First-principles data

According to HSE, Ga on Si's site next to Mg on Si's site in alpha-quartz SiO2 (space group P3221) has a binding energy (positive if they attract) (Ga_Si(-1) + Mg_Si(-1) → Ga_Si–Mg_Si(-2)) of -0.19 eV.
According to HSE, Si on Al's site next to Ti on Al's site in alpha-Al2O3 (space group R-3c) has a binding energy (positive if they attract) (Si_Al(+1) + Ti_Al(+1) → Si_Al–Ti_Al(+2)) of -0.36 eV, a binding energy (positive if they attract) (Si_Al(+1) + Ti_Al(0) → Si_Al–Ti_Al(+1)) of 0.12 eV, a binding energy (positive if they attract) (Si_Al(+1) + Ti_Al(-1) → Si_Al–Ti_Al(0)) of 0.56 eV, a binding energy (positive if they attract) (Si_Al(0) + Ti_Al(-1) → Si_Al–Ti_Al(-1)) of 1.07 eV and a binding energy (positive if they attract) (Si_Al(-1) + Ti_Al(-1) → Si_Al–Ti_Al(-2)) of 0.22 eV.
According to HSE, a pair made of a substitutional F impurity at the O site and a substitutional La impurity at the Hf site in HfO2 (space group Pca2_1, orthorhombic) has a binding energy (positive if they attract) (F_O(+1) + La_Hf(0) → F_O–La_Hf(+1)) of 0.23 eV, a binding energy (positive if they attract) (F_O(+1) + La_Hf(-1) → F_O–La_Hf(0)) of 0.37 eV and a binding energy (positive if they attract) (F_O(-1) + La_Hf(-1) → F_O–La_Hf(-2)) of 0.35 eV.
At the HSE level, N on O's site next to Si on Zr's site in monoclinic ZrO2 (space group P21/c) shows a binding energy (positive if they attract) (N_O(+2) + Si_Zr(0) → N_O–Si_Zr(+2)) of 1.76 eV and a binding energy (positive if they attract) (N_O(-1) + Si_Zr(0) → N_O–Si_Zr(-1)) of 0.43 eV.